At the LDA level, selenium-substituted monoclinic Hf0.5Zr0.5O2, space group P21/c, with Se on 6.25% of anion sites (stress-free, Hf16Zr16O60Se4 SQS supercell, one configuration) (remark: not checked against measurements) shows an energy relative to the polar orthorhombic Pca2_1 phase of -79.1 meV per formula unit.
According to LDA, co-substituted antipolar Pbca-Hf0.5Zr0.5O2 with La at a cation fraction of 3.12% and H at an anion fraction of 1.56% (stress-free, Zr16Hf15LaO63H SQS supercell, one configuration) (remark: not checked against measurements) has an energy relative to the polar orthorhombic Pca2_1 phase of -12.0 meV per formula unit.
At the r2SCAN+rVV10 level, tetragonal (P42/nmc) HfO2 co-doped with 6.25 at.% Y and 3.12 at.% Mo (cation basis) (stress-free, Hf29Y2MoO64 SQS supercell, one configuration) (remark: this method missed its lab check) shows an energy relative to the polar orthorhombic Pca2_1 phase of 41.7 meV per formula unit.
At the PBEsol level, orthorhombic antipolar ZrO2 (space group No. 61, Pbca) containing barium on 3.12% and molybdenum on 3.12% of its cation sites (stress-free, Zr30BaMoO64 SQS supercell, one configuration) (remark: not checked against measurements) shows an energy relative to the polar orthorhombic Pca2_1 phase of -14.5 meV per formula unit.
According to PBEsol, orthorhombic antipolar ZrO2 (space group No. 61, Pbca) containing yttrium on 12.5% and tungsten on 6.25% of its cation sites (stress-free, Zr26Y4W2O64 SQS supercell, one configuration) (remark: not checked against measurements) has an energy relative to the polar orthorhombic Pca2_1 phase of -5.3 meV per formula unit.
According to LDA, antipolar orthorhombic (Pbca) ZrO2 with Zn on 3.12% of the cation sites and W on 3.12% of the cation sites (stress-free, one quasi-random Zr30ZnWO64 cell) (remark: not checked against measurements) has an energy relative to the polar orthorhombic Pca2_1 phase of -13.2 meV per formula unit.
At the PBEsol level, monoclinic (P21/c) HfO2 with Ca on 6.25% of the cation sites and Ta on 12.5% of the cation sites (stress-free, one quasi-random Hf26Ta4Ca2O64 cell) (remark: not checked against measurements) shows an energy relative to the polar orthorhombic Pca2_1 phase of -73.3 meV per formula unit.
At the HSE06 on r2SCAN+rVV10 geometries level, Y/W co-doped orthorhombic Pbcn HfO2 with 12.5% Y and 6.25% W on the cation sites (stress-free, Hf26Y4W2O64 SQS supercell, one configuration) (remark: not checked against measurements) shows an energy relative to the polar orthorhombic Pca2_1 phase of -9.6 meV per formula unit.